{"compound": "MoO6Zn3", "space_group": "P31m", "method": "r2SCAN meta-GGA", "density [g/cm³]": 5.10, "crystal binding energy relative to isolated atoms [eV atom⁻¹]": 4.37}
{"compound": "Se5V3", "space_group": "C2/m", "method": "r²SCAN+rVV10", "density [g/cm³]": 5.66, "decomposition energy ΔE_d (compound minus competing phases) [meV per atom]": 6, "crystal binding energy relative to isolated atoms [eV atom⁻¹]": 4.50, "electronic density of states at the Fermi level N(E_F) [per eV per atom]": 0.17}
{"compound": "BiCdLi", "space_group": "Pnma", "method": "r²SCAN+D4", "density [g/cm³]": 6.83, "decomposition energy ΔE_d (compound minus competing phases) [meV per atom]": 28, "electronic density of states at the Fermi level N(E_F) [per eV per atom]": 0.01}
{"compound": "In2Ir", "space_group": "Fm-3m", "method": "r2SCAN meta-GGA", "density [g/cm³]": 10.93, "decomposition energy ΔE_d (compound minus competing phases) [meV per atom]": -18, "electronic density of states at the Fermi level N(E_F) [per eV per atom]": 0.49}
{"compound": "pyrite-type nickel diphosphide", "method": "r2SCAN meta-GGA", "density [g/cm³]": 4.98, "decomposition energy ΔE_d (compound minus competing phases) [meV per atom]": 10, "crystal binding energy relative to isolated atoms [eV atom⁻¹]": 4.23, "electronic density of states at the Fermi level N(E_F) [per eV per atom]": 0.06, "measured": "density = 4.7 g/cm³ (pyrite)"}
{"compound": "B2BeO4", "space_group": "R-3", "method": "r2SCAN meta-GGA", "density [g/cm³]": 3.16, "decomposition energy ΔE_d (compound minus competing phases) [meV per atom]": -25, "crystal binding energy relative to isolated atoms [eV atom⁻¹]": 6.64}
{"compound": "Mo2N5Y", "space_group": "P-1", "method": "r2SCAN meta-GGA", "density [g/cm³]": 6.39, "decomposition energy ΔE_d (compound minus competing phases) [meV per atom]": 86, "crystal binding energy relative to isolated atoms [eV atom⁻¹]": 5.69, "electronic density of states at the Fermi level N(E_F) [per eV per atom]": 0.21}
{"compound": "Co2LuTl", "space_group": "Pmma", "method": "DFT (PBEsol)", "density [g/cm³]": 12.13, "electronic density of states at the Fermi level N(E_F) [per eV per atom]": 1.29}